Formula, Space group, Case, Theory, Result, expt.
InBaP, I4₁md, -, GGA-PBEsol, a 4.810 Å; lattice parameter c 15.03 Å; mass per unit volume 5.410 g cm⁻³; average nearest-neighbor distance ⟨d_NN⟩ 2.827 Å; smallest first-neighbour distance of barium 3.340 Å; longest Ba–neighbour distance in the first coordination sphere 3.693 Å, -
NbAlO₄, P4̄m2, -, GGA-PBE, a 3.401 Å; lattice parameter c 5.209 Å; mass per unit volume 5.068 g cm⁻³; average nearest-neighbor distance ⟨d_NN⟩ 1.908 Å; smallest first-neighbour distance of aluminum 1.910 Å; longest Al–neighbour distance in the first coordination sphere 1.910 Å, -
ordered In₀.₅Ga₀.₅Sb, C222, -, r²SCAN, a 3.161 Å; b lattice parameter 8.023 Å; lattice parameter c 8.066 Å; mass per unit volume 6.949 g cm⁻³; average nearest-neighbor distance ⟨d_NN⟩ 2.904 Å; minimum distance from Ga to any other atom 2.854 Å, -
8H-ZnS, -, at 6 GPa, GGA-PBEsol, a 3.705 Å; lattice parameter c 24.25 Å; mass per unit volume 4.490 g cm⁻³; average nearest-neighbor distance ⟨d_NN⟩ 2.270 Å; smallest first-neighbour distance of sulfur 2.269 Å; longest S–neighbour distance in the first coordination sphere 2.274 Å, "ZnS (8H, P63mc) at ambient pressure: a = 3.82, c = 24.96 Å; ZnS (α, hexagonal, P63mc) at ambient pressure: density 3.98 g/cm³"
NbWRu2O8, P2/m, +1.6% biaxial strain in the (100) plane, GGA-PBE, a 4.709 Å; b lattice parameter 2.961 Å; lattice parameter c 9.792 Å; mass per unit volume 7.381 g cm⁻³; average nearest-neighbor distance ⟨d_NN⟩ 1.993 Å; smallest first-neighbour distance of niobium 2.002 Å, -
TiHfPbSrO₆, Pmm2, -2.4% uniaxial strain along [100], GGA-PBEsol, a 5.484 Å; b lattice parameter 5.673 Å; lattice parameter c 4.190 Å; mass per unit volume 7.864 g cm⁻³; average nearest-neighbor distance ⟨d_NN⟩ 2.048 Å; smallest first-neighbour distance of strontium 2.607 Å, -
HfTiGe2, Pmmn, -, GGA-PBE, a 3.817 Å; b lattice parameter 7.542 Å; lattice parameter c 4.898 Å; mass per unit volume 8.753 g cm⁻³; average nearest-neighbor distance ⟨d_NN⟩ 2.668 Å, -
pyrochlore Hf₂Y₂O₇, -, at 16 GPa, GGA-PBEsol, a 10.13 Å; mass per unit volume 8.266 g cm⁻³; average nearest-neighbor distance ⟨d_NN⟩ 2.067 Å; smallest first-neighbour distance of oxygen 2.019 Å; longest O–neighbour distance in the first coordination sphere 2.193 Å; relative volume change -7.231 %, -
ZrTaW2N4, P2/m, at 2.5 GPa, r²SCAN, "a 5.414 Å; b lattice parameter 3.184 Å; lattice parameter c 5.279 Å; mass per unit volume 13.56 g cm⁻³; average nearest-neighbor distance ⟨d_NN⟩ 2.180 Å; ⟨d_NN⟩ (Zr site, 6-fold coordination) 2.239 Å", -
Mo₂WSi₆, C222, -, GGA-PBEsol, a 4.579 Å; b lattice parameter 7.925 Å; lattice parameter c 6.581 Å; mass per unit volume 7.568 g cm⁻³; average nearest-neighbor distance ⟨d_NN⟩ 2.553 Å; smallest first-neighbour distance of molybdenum 2.562 Å, -
ordered Hf₀.₂₅Zr₀.₂₅Ti₀.₅O₂, Pmmm, +2% biaxial strain in the (001) plane, GGA-PBE, a 3.186 Å; b lattice parameter 6.868 Å; lattice parameter c 6.718 Å; mass per unit volume 5.573 g cm⁻³; average nearest-neighbor distance ⟨d_NN⟩ 2.043 Å; smallest first-neighbour distance of oxygen 2.032 Å, -
AlGa₅N₆, Cm, +0.8% biaxial strain in the (001) plane, GGA-PBEsol, a 11.78 Å; b lattice parameter 3.195 Å; lattice parameter c 7.488 Å; mass per unit volume 5.618 g cm⁻³; average nearest-neighbor distance ⟨d_NN⟩ 1.933 Å; smallest first-neighbour distance of aluminum 1.905 Å, -